Computed values

AcScB$_2$O$_6$ (R$\bar{3}$); r2SCAN; VB1–VB2 splitting: 0.18 eV
KAgScCl5 (C2/c); r2SCAN+rVV10; VB1–VB2 splitting: 0.04 eV